Simulation summary

Within r2SCAN, Ni₄Cs₅O₉ [No. 71] is found to have a mean atomic volume of 22.7 A^3/atom. Mn₆SiBC₂ [No. 51] was studied in r2SCAN, where its mean atomic volume equals 10.3 A^3/atom.